Calculated properties

crystal & symmetry & functional & result \\
\hline
BaNi₂Sn₂O₇ (barium nickel tin oxide) & I4/mmm & r2SCAN+U & square root of the per-axis mean-square displacement (MSD) of Ba at 0 K 0.036 Å; square root of the per-axis mean-square displacement (MSD) of Ni at 0 K 0.038 Å; square root of the per-axis mean-square displacement (MSD) of Sn at 0 K 0.029 Å; square root of the per-axis mean-square displacement (MSD) of O at 0 K 0.056 Å \\
AgGaSiS₄ & I-4 & r2SCAN & square root of the per-axis mean-square displacement (MSD) of Ag at 0 K 0.052 Å; square root of the per-axis mean-square displacement (MSD) of Ga at 0 K 0.044 Å; square root of the per-axis mean-square displacement (MSD) of Si at 0 K 0.049 Å; square root of the per-axis mean-square displacement (MSD) of S at 0 K 0.054 Å \\
pauflerite (oxovanadium(IV) sulfate) & - & r2SCAN+U & square root of the per-axis mean-square displacement (MSD) of V at 0 K 0.039 Å; square root of the per-axis mean-square displacement (MSD) of S at 0 K 0.039 Å; square root of the per-axis mean-square displacement (MSD) of O at 0 K 0.061 Å \\
BaZnSnF₆ (barium zinc tin fluoride) & P3 & r2SCAN & square root of the per-axis mean-square displacement (MSD) of Ba at 0 K 0.041 Å; square root of the per-axis mean-square displacement (MSD) of Zn at 0 K 0.046 Å; square root of the per-axis mean-square displacement (MSD) of Sn at 0 K 0.043 Å; square root of the per-axis mean-square displacement (MSD) of F at 0 K 0.072 Å \\
Gd₂GeO₅ & C2/c & r2SCAN & square root of the per-axis mean-square displacement (MSD) of Gd at 0 K 0.032 Å; square root of the per-axis mean-square displacement (MSD) of Ge at 0 K 0.035 Å; square root of the per-axis mean-square displacement (MSD) of O at 0 K 0.060 Å \\
Sr3GeO & Pnma & r2SCAN+rVV10 & square root of the per-axis mean-square displacement (MSD) of Sr at 0 K 0.045 Å; square root of the per-axis mean-square displacement (MSD) of Ge at 0 K 0.048 Å; square root of the per-axis mean-square displacement (MSD) of O at 0 K 0.061 Å \\
K₂TeS₃ (potassium trithiotellurite) & P2₁/c & r2SCAN+rVV10 & square root of the per-axis mean-square displacement (MSD) of K at 0 K 0.067 Å; square root of the per-axis mean-square displacement (MSD) of Te at 0 K 0.046 Å; square root of the per-axis mean-square displacement (MSD) of S at 0 K 0.064 Å \\
RhAsS & Pca2₁ & r2SCAN & square root of the per-axis mean-square displacement (MSD) of Rh at 0 K 0.030 Å; square root of the per-axis mean-square displacement (MSD) of As at 0 K 0.034 Å; square root of the per-axis mean-square displacement (MSD) of S at 0 K 0.042 Å \\
Al₂CS & I-42d & r2SCAN & square root of the per-axis mean-square displacement (MSD) of Al at 0 K 0.048 Å; square root of the per-axis mean-square displacement (MSD) of C at 0 K 0.052 Å; square root of the per-axis mean-square displacement (MSD) of S at 0 K 0.046 Å \\
Cu₂NiO₃ (copper nickel oxide) & Pmmn & r2SCAN+U & square root of the per-axis mean-square displacement (MSD) of Cu at 0 K 0.041 Å; square root of the per-axis mean-square displacement (MSD) of Ni at 0 K 0.039 Å; square root of the per-axis mean-square displacement (MSD) of O at 0 K 0.055 Å \\
BiB₂O₄F & P3₂ & r2SCAN & square root of the per-axis mean-square displacement (MSD) of Bi at 0 K 0.030 Å; square root of the per-axis mean-square displacement (MSD) of B at 0 K 0.050 Å; square root of the per-axis mean-square displacement (MSD) of O at 0 K 0.054 Å; square root of the per-axis mean-square displacement (MSD) of F at 0 K 0.066 Å \\
YbHCl & P4/nmm & r2SCAN & square root of the per-axis mean-square displacement (MSD) of Yb at 0 K 0.036 Å; square root of the per-axis mean-square displacement (MSD) of H at 0 K 0.133 Å; square root of the per-axis mean-square displacement (MSD) of Cl at 0 K 0.055 Å \\
Tm-Pd-Sn compound TmPdSn & P-62m & r2SCAN & square root of the per-axis mean-square displacement (MSD) of Tm at 0 K 0.035 Å; square root of the per-axis mean-square displacement (MSD) of Pd at 0 K 0.039 Å; square root of the per-axis mean-square displacement (MSD) of Sn at 0 K 0.036 Å \\
NbS2F2 & P-1 & r2SCAN+rVV10 & square root of the per-axis mean-square displacement (MSD) of Nb at 0 K 0.034 Å; square root of the per-axis mean-square displacement (MSD) of S at 0 K 0.052 Å; square root of the per-axis mean-square displacement (MSD) of F at 0 K 0.058 Å \\
La2Zn6Ge3 & P-62m & r2SCAN & square root of the per-axis mean-square displacement (MSD) of La at 0 K 0.034 Å; square root of the per-axis mean-square displacement (MSD) of Zn at 0 K 0.049 Å; square root of the per-axis mean-square displacement (MSD) of Ge at 0 K 0.041 Å \\
BiCrGeO6 & P42nm & r2SCAN+U & square root of the per-axis mean-square displacement (MSD) of Bi at 0 K 0.026 Å; square root of the per-axis mean-square displacement (MSD) of Cr at 0 K 0.035 Å; square root of the per-axis mean-square displacement (MSD) of Ge at 0 K 0.033 Å; square root of the per-axis mean-square displacement (MSD) of O at 0 K 0.053 Å \\
BaAs₂O₆ & P6₃/mcm & r2SCAN & square root of the per-axis mean-square displacement (MSD) of Ba at 0 K 0.036 Å; square root of the per-axis mean-square displacement (MSD) of As at 0 K 0.033 Å; square root of the per-axis mean-square displacement (MSD) of O at 0 K 0.053 Å \\
Ni(NO3)2·2H2O & P21/c & r2SCAN+U+rVV10 & square root of the per-axis mean-square displacement (MSD) of Ni at 0 K 0.044 Å; square root of the per-axis mean-square displacement (MSD) of N at 0 K 0.054 Å; square root of the per-axis mean-square displacement (MSD) of H at 0 K 0.155 Å; square root of the per-axis mean-square displacement (MSD) of O at 0 K 0.067 Å \\
Li₄Y₃BiSe₈ (lithium yttrium bismuth selenide) & R-3m & r2SCAN & square root of the per-axis mean-square displacement (MSD) of Li at 0 K 0.122 Å; square root of the per-axis mean-square displacement (MSD) of Y at 0 K 0.042 Å; square root of the per-axis mean-square displacement (MSD) of Bi at 0 K 0.036 Å; square root of the per-axis mean-square displacement (MSD) of Se at 0 K 0.044 Å \\
DyCuOSe & P4/nmm & r2SCAN & square root of the per-axis mean-square displacement (MSD) of Dy at 0 K 0.031 Å; square root of the per-axis mean-square displacement (MSD) of Cu at 0 K 0.058 Å; square root of the per-axis mean-square displacement (MSD) of O at 0 K 0.052 Å; square root of the per-axis mean-square displacement (MSD) of Se at 0 K 0.043 Å \\
Y₂CSe & R3m & r2SCAN & square root of the per-axis mean-square displacement (MSD) of Y at 0 K 0.036 Å; square root of the per-axis mean-square displacement (MSD) of C at 0 K 0.062 Å; square root of the per-axis mean-square displacement (MSD) of Se at 0 K 0.040 Å \\
CaAl₂SiO₆ & Cc & r2SCAN & square root of the per-axis mean-square displacement (MSD) of Ca at 0 K 0.046 Å; square root of the per-axis mean-square displacement (MSD) of Al at 0 K 0.043 Å; square root of the per-axis mean-square displacement (MSD) of Si at 0 K 0.039 Å; square root of the per-axis mean-square displacement (MSD) of O at 0 K 0.053 Å \\
Ta-Co compound Ta₇Co₆ & R-3m & r2SCAN & square root of the per-axis mean-square displacement (MSD) of Ta at 0 K 0.029 Å; square root of the per-axis mean-square displacement (MSD) of Co at 0 K 0.039 Å \\
Ni₂FeSe₄ (nickel iron selenide) & C2/m & r2SCAN & square root of the per-axis mean-square displacement (MSD) of Ni at 0 K 0.044 Å; square root of the per-axis mean-square displacement (MSD) of Fe at 0 K 0.051 Å; square root of the per-axis mean-square displacement (MSD) of Se at 0 K 0.042 Å \\